CsCl-type RhMg (110) surface in Pm3̄m by GGA-PBE -> surface energy per unit area 1.53 J m-2
CdI (001) surface in C2/m by r2SCAN+D4 -> surface energy per unit area 0.09 J m-2
AuLaSb₂ (111) surface in P4/nmm by r2SCAN+rVV10 -> surface energy per unit area 0.92 J m-2
Au₂Pd₂Mg₃ (112) surface in I4/mmm by r²SCAN -> surface energy per unit area 1.06 J m-2
CsCl-type GaNi (111) surface, nonmagnetic calculation by r²SCAN -> surface energy per unit area 1.42 J m-2
Al₈Ba₃ (001) surface in I4/mmm by GGA-PBE -> surface energy per unit area 0.21 J m-2
BeCsPSe₄ (110) surface in I4̄ by r2SCAN+rVV10 -> surface energy per unit area 0.26 J m-2
Pb₃Pd (100) surface in Cmce by r2SCAN+rVV10 -> surface energy per unit area 0.47 J m-2
AgPdBa₂ (001) surface in P2₁/m by r²SCAN -> surface energy per unit area 0.31 J m-2
Y2CuO2I3 in P21/m, (001) surface by r2SCAN+rVV10 -> surface energy per unit area 0.15 J m-2
Pd₃Sr (211) surface in Pm3̄m by r²SCAN -> surface energy per unit area 0.85 J m-2
CsRh2Ge2 in I4/mmm, (001) surface, another cut by r²SCAN -> surface energy per unit area 0.53 J m-2
In₂Ni (110) surface in Fm3̄m, nonmagnetic calculation by r2SCAN+rVV10 -> surface energy per unit area 1.24 J m-2
TiZnNd₂O₆ (100) surface in P2₁/c by r²SCAN -> surface energy per unit area 1.36 J m-2
PdCaH₂ (101) surface in P4/mmm by r²SCAN -> surface energy per unit area 0.71 J m-2
AcMgSi in P4/nmm, (001) surface by r²SCAN -> surface energy per unit area 0.76 J m-2
Ta₃Ca₂Na₂O₁₀ (001) surface in I4/mmm by r²SCAN -> surface energy per unit area 0.50 J m-2
GaPd₂Mg (110) surface in Fm3̄m by r²SCAN -> surface energy per unit area 1.12 J m-2
C11b Pd₂Hf (110) surface by r²SCAN -> surface energy per unit area 1.61 J m-2
PbOF in P-4m2, (111) surface by r²SCAN (remark: perhaps lowered by a distortion) -> surface energy per unit area 0.24 J m-2
Ta₂B (021) surface in Cmcm by r²SCAN -> surface energy per unit area 3.39 J m-2
PtLu (010) surface in Cmcm by GGA-PBE -> surface energy per unit area 1.10 J m-2
β-ZrSi in Cmcm, (010) surface by GGA-PBE -> surface energy per unit area 2.01 J m-2
AlNaGe (001) surface in P4/nmm by r²SCAN -> surface energy per unit area 0.26 J m-2
ScS₂ (101̄2) surface in P3̄m1 by GGA-PBE -> surface energy per unit area 0.09 J m-2
Lu₃CeN₄ (100) surface in Pm3̄m by GGA-PBE -> surface energy per unit area 1.00 J m-2
SrPd3O4 in Pm-3n, (211) surface, another cut by r2SCAN+rVV10 -> surface energy per unit area 1.95 J m-2
Sc₈LiK₇Cl₁₆F₁₆ (100) surface in Fmm2 by r²SCAN (remark: perhaps lowered by a distortion) -> surface energy per unit area 0.40 J m-2
Ir₂HfLa (010) surface in Cmcm by r2SCAN+rVV10 -> surface energy per unit area 0.90 J m-2
LuTa7Ru2 in P4/mmm, (001) surface, another cut by r²SCAN -> surface energy per unit area 2.20 J m-2
IrScSr₂Sb₂ (001) surface in P4̄m2 by r2SCAN+rVV10 -> surface energy per unit area 0.45 J m-2
BaAg2Si2 in I4/mmm, (103) surface by GGA-PBE -> surface energy per unit area 0.72 J m-2